Computed values

[r²SCAN] Ca2Pt9B5 [P3m1]: net magnetic moment μ = 0.0 μ_B/atom